Simulation summary

According to r2SCAN+rVV10, from the Fermi surface, BaCdPd2 [Pmmn] has a mean plasma frequency of 4.00 eV.